{"formula": "Ba4PbSe5", "sg": "I4", "xc": "r2SCAN+rVV10", "average Bader volume per Ba atom [Å³]": 28.2, "average Bader volume per Pb atom [Å³]": 29.0, "average Bader volume per Se atom [Å³]": 41.4}